AuAlS2 [I-42d] by HSE06 => net spin moment 0.00 Bohr magnetons per atom
intermetallic VAu₃ [Pm3̄m] by PBE => net spin moment 0.00 Bohr magnetons per atom
Ti3Rh [P4/mmm] by PBE => net spin moment 0.00 Bohr magnetons per atom
silver ruthenium fluoride AgRuF₄ [P2₁/c] by r2SCAN (remark: the magnetic order is undecided) => net spin moment 0.17 Bohr magnetons per atom